Calculated properties

formula  space group  case  method  remark  result  experiment
Sb4Se3Te3  P-1  (110) surface, 7.0 Å film  DFT (PBE)  -  electron affinity χ 4.2 eV  -
Pd  -  substitutional Ga (Ga(Pd)), substituted fraction x = 1/27  DFT (PBE)  -  unit-cell parameter a 3.936 Å; average nearest-neighbor distance at the 12-coordinate dopant site 2.759 Å; lattice volume change on a per-atom basis -0.246 %  -
In2AlP2As  P3m1  (11-20) surface, 8.3 Å film  DFT (PBEsol)  -  electron affinity χ 4.0 eV  -
β-GaS  P63/mmc  two-dimensional structure, N = 3 layers  PBE+D3(BJ)  -  nearest-neighbor distance averaged over all atoms 2.341 Å; geometric thickness (center to center of the outermost atoms) 20.05 Å; average layer-to-layer distance 7.705 Å  -
GeO6Si2  C2  -  DFT-LDA  -  average volume per atom 12 Å³/atom  -
NbTe4  P4/mcc  (110) slab, 13.8 Å thick  HSE06 hybrid DFT  -  workfunction 3.8 eV  -
O4SiTi  I41md  (110) slab, 4.4 Å thick  DFT (PBE)  -  ionisation energy 8.0 eV  -
Mg2Si  Fm-3m  neutral Mg vacancy, 24-atom cell  DFT (PBEsol)  doubtful  net magnetic moment of the simulation cell (spin only) 0.214 μB; largest atomic spin magnetic moment 0.012 μB  -
InN  -  -  DFT (PBE)  -  unit-cell parameter a 3.582 Å; unit-cell parameter c 5.792 Å  a = 3.545, c = 5.703 Å (wurtzite, 298 K)
ordered In0.5Ga0.5Sb0.25P0.75  Fmm2  -  DFT (PBEsol)  -  formation energy per atom -0.2 eV atom⁻¹  -
SrMg4Ti  P-6m2  neutral Sr vacancy, 36-atom cell  DFT-LDA  -  mean radial shift ⟨Δr⟩ of the defect's first neighbours (negative if inward) -0.054 Å; greatest distance moved by any host atom 0.319 Å  -
Zr4CrN5  Immm  (010) surface, 4.5 Å film  PET-OMat-S (machine-learned potential)  -  surface formation energy 1.0 J m⁻²  -
Ni2InBi  Pmn21  (100) surface, 4.1 Å film  DFT (PBE)  -  surface formation energy 0.6 J m⁻²  -
zinc blende Si0.5Ge0.5  F-43m  (110) slab, slab thickness 5.9 Å, H-passivated  rSCAN  -  electron affinity χ 3.1 eV  -
NaAgSe  P4/nmm  -  DFT-LDA  -  calculated HOMO-LUMO gap 0.000 eV  -
InN5Sc3Y  I4mm  Ge incorporated on the N sublattice (Ge(N)) (next to 2 Sc and 4 Y), substituted fraction x = 1/25  PET-OMat-S+D3(BJ) (machine-learned potential)  -  ΔE_sub 7.3 eV  -
ordered Ta1.5Nb1.5Sn  Pmm2  Zr incorporated on the Ta sublattice (Zr(Ta)) (site 2 of 2), dopant: Zr, 8.33%  DFT (PBEsol)  doubtful  mean density of states in a window of roughly ±0.4 eV centred on E_F 0.995 states/eV per atom  -
CoMnNi2  Pmmm  (110) slab, 6.2 Å thick  DFT (PBE)  doubtful  magnetization M 1.7 Bohr magnetons per atom  -
CaGaGeH  P3m1  (11-20) slab, 8.3 Å thick  DFT (PBE)  -  electron affinity χ 3.5 eV  -
NiO  Fm-3m  (001) surface, 10.2 Å film  rigid-ion Morse (force field)  not the ground state  surface formation energy 1.1 J m⁻²  -
Ga2NP  P3m1  -  PET-OMAD-S (machine-learned potential)  -  average volume per atom 15 Å³/atom  -
ordered Ni2Ge0.5Si0.5  Pmn21  (100) slab, 5.6 Å thick  DFT (PBEsol)  -  workfunction 4.9 eV  -
MoS2Se2Ta  P-6m2  Bi incorporated on the Ta sublattice (Bi(Ta)), substituted fraction x = 1/4  r²SCAN+rVV10  -  mean density of states in a window of roughly ±0.4 eV centred on E_F 0.229 states/eV per atom  -
cubic Ag2O  Pn-3m  Cl incorporated on the O sublattice (Cl(O)), substituted fraction x = 1/8  DFT (PBE)  -  unit-cell parameter a 4.925 Å; average nearest-neighbor distance at the 4-coordinate dopant site 2.458 Å; lattice volume change on a per-atom basis 7.298 %  -